vanadium disilicide (#180), S_i, lowest-energy site, S coordinated by 4 Si and 4 V, S from H2S with H2 as by-product by r²SCAN (remark: not checked against measurements) → E_sol (no ZPE) 5.58 eV, ZPE-corrected solution energy 5.50 eV
hafnium orthosilicate (#141), F_O-N_O associate, charge +1, spin 1/2, about Cs symmetry, nucleus: O with 1 Si at 1.62 Å and 2 Hf at 2.12 to 2.27 Å, 2.85 Å from the atom with the most spin, mean of 2 alike by DD-PBE0 on HSE06 geometries → a_iso(¹⁷O) -2.00 MHz, uniaxial hyperfine constant b of the oxygen-17 nucleus (A∥ = a + 2b) -2.36 MHz, electric quadrupole interaction constant eQV_zz/h of O-17 -2.87 MHz, Voronoi spin population of the atom 0.011 electrons
substitutional carbon (C_O) with additional hydrogen near the a-Al2O3/a-InGaZn4O7 heterointerface, a-Al2O3 side of interface 1, d = 0.3 Å by r²SCAN (remark: one site in one model; includes a wider rearrangement of the stack; its depth differs with its charge; the passivant doesn't stay bonded at the defect; an unsure charge correction; not checked against measurements) → energy required to remove the H atom to a free neutral atom at fixed defect charge +6 2.53 eV
clean Si(111)-2×2 with adatoms, reaction H2Se(g) → SeH* + H* (dissociative adsorption; SeH goes to the Si adatom and H to the Si rest atom) at an adatom and the nearest rest atom (bare Si and bare Si), 1.54 nm² cell by RPBE//r2SCAN+rVV10 (remark: not checked against measurements) → reaction energy relative to the separated reactants -1.97 eV
Si3N4/Si(111), Si atom (bonded to 3 N at 1.65 to 1.67 Å; 2.2 Å from the defect's centre; 2.7 Å into the amorphous Si3N4 from the interface) at an N vacancy (charge +1; 2.2 Å into the amorphous Si3N4 from the interface) in a stack by HSE06 (remark: one small model of the interface) → IAO atomic charge of silicon in the electronic ground state 1.45 e
4H-silicon carbide, B_C-Be_Si associate, 4H polytype, charge -2, spin 1/2, on the hexagonal site of Si and the quasi-cubic site of C, about Cs symmetry, nucleus: Si with 3 C at 1.89 to 1.91 Å and 1 B at 1.91 Å, 1.91 Å from the atom with the most spin by DD-PBE0 on HSE06 geometries (remark: the isotropic part lacks core polarization) → isotropic hyperfine constant a(²⁹Si) 20.8 MHz, anisotropic ²⁹Si hyperfine constant b (A∥ = a + 2b) 1.10 MHz
cubic BAs (F-43m), vanadium (V, which isn't a vacancy) on B's site, net spin 2 μB at charge 0 and 3 μB at charge -1, in a metastable form at charge -1 by HISS (remark: such values missed their lab check) → vertical photoluminescence energy for electron capture at charge 0 0.21 eV, vertical defect-to-conduction-band transition energy, initial charge -1 0.65 eV, vertical PL energy, valence band hole captured by the defect at q = -1 1.50 eV, Franck-Condon photoionization energy for hole release from charge 0 1.94 eV
monoclinic gallium(III) oxide, Fe_Ga-Zr_Ga associate, charge +1, spin 5/2, on the Ga site with 6 O at a mean 2.00 Å and the Ga site with 6 O at a mean 2.00 Å, about C1 symmetry, nucleus: Ga with 4 O at 1.83 to 1.86 Å, 3.29 Å from the atom with the most spin by r2SCAN on HSE06 geometries → ⁶⁹Ga quadrupole coupling constant 13.3 MHz, Voronoi spin population of the atom 0.007 electrons
parallel bilayer of GaSe-type AlS on HfS2 sliding from AbC AbbA to AbC BccB stacking, stacking written from the bottom layer up, anion sites capitalized, lattice mismatch fully accommodated by strain by optB86b-vdW (remark: not checked against measurements; this method probably binds layers somewhat too strongly) → interlayer binding energy (in AbC AbbA stacking) 21.09 meV/Å², sliding barrier per unit cell out of AbC AbbA stacking 20.18 meV per unit cell, energy barrier per interface area for sliding out of AbC AbbA stacking 1.812 meV Å⁻², E_barrier for interlayer sliding out of AbC BccB stacking 6.45 meV per unit cell
ordered AlSb0.5As0.5 (#115), Co_Al, ordered alloy by DD-RSH-CAM → Co–As nearest-neighbour bond length for charge 0 2.50 Å, displacement of Co from the lattice site in charge state 0 0.10 Å, Co–As nearest-neighbour bond length for charge -1 2.52 Å, displacement of Co from the lattice site in charge state -1 0.05 Å
the reaction cyclo[C(CH2CH3)(SiCl2)CHCHCHCH]* → (EtCp)* + SiCl2* on Co/Si-terminated CoSi2(110) by harmonic transition-state theory on r2SCAN+rVV10//rev-vdW-DF2 (remark: the same calculation in rev-vdW-DF2 missed its lab check on barriers) → log10(k_1/s⁻¹), forward step, T = 200 °C 5.0, log10(k_1/s⁻¹), forward step, T = 300 °C 6.5, log10(k_1/s⁻¹), forward step, T = 400 °C 7.6, log10 of the reverse rate constant in s⁻¹ at 300 °C, per site at unit coverages 5.4
a single V adatom on monolayer 1T-SnS2 by r2SCAN+rVV10 (remark: may depend on the cell and k-mesh) → nearest S neighbor distance in the transition-state geometry of the most favorable hop 2.33 Å, elevation above the unadsorbed surface's outermost atom at the activated state of the easiest hop 1.14 Å, Bader charge at the saddle point of the lowest-barrier hop 1.25 e, absolute Hirshfeld spin moment of the adatom at the saddle point of the easiest hop 2.73 μB
rhombohedral perovskite LAO, W_La by HSE06 (remark: spin-orbit coupling matters here, and is left out; less sure for a partly filled d or f shell; r2SCAN misplaces the host's 4f levels; a charge may not be stable; the host's gap may be too narrow) → E(−1/−2) - E_VBM 5.28 eV, E_CBM - E(−1/−2) 0.20 eV
α-quartz SiO2(0001) with 9.7 F per nm², etch step (*O)SiF3 + CH3F(g) → *OCH3 + SiF4(g) (CH3F breaking the last Si-O back bond; once the site has reacted with 1 HF), 1.44 nm² cell by HSE06-D3(BJ)//r2SCAN+rVV10 (remark: r2SCAN+rVV10 missed its lab check on barriers; a barrierless path may exist; a higher saddle may lie on the way; other bonds change too; the saddle covers only a later part of the step) → forward barrier from the adsorbed state 3.42 eV, transition-state energy relative to the separated reactants 3.21 eV, overall activation energy (maximum energy rise from any state to any later state, desorption included) 3.42 eV
bare TiO2(101) in the anatase structure, reaction Sn(NMe2)4 → Sn(NMe2)3* + NMe2* (dissociative adsorption), 1.16 nm² supercell by HSE06-D3(BJ)//r2SCAN+rVV10 (remark: crowded by its periodic images) → theoretical band gap of the thin slab at the transition state (surface states included) 2.04 eV
HfO2/SiO2/Si0.75Ge0.25(001) (channel strained to Si), O atom (bonded to 1 Si at 1.62 Å and 1 Al at 1.70 Å with an angle of 139°; bonded to the added Al; at the Si0.75Ge0.25/SiO2 interface at the channel's upper face) at a Si dangling bond (backed by one Ge, one O and one Si) with Al in place of the Si (charge 0; 0.7 Å into the Si0.75Ge0.25 from the Si0.75Ge0.25/SiO2 interface at the channel's upper face) in a stack by HSE06 (remark: one small model of the interface; the alloy is an ordered stand-in) → IAO atomic charge of oxygen in the electronic ground state -0.92 e